Computed values

Hf6InSb2 (P-62m) was studied in DFT (r2SCAN), where its volume equals 22.0 Å³ per atom.
Within DFT (r2SCAN), AuAgRhSc (Pmmm) is found to have a volume of 16.5 Å³ per atom.
Fe2MoB (Cmcm) was studied in DFT (r2SCAN), where its volume equals 10.7 Å³ per atom.
PtAg4Au7 (P-1) was studied in DFT (r2SCAN), where its volume equals 17.2 Å³ per atom.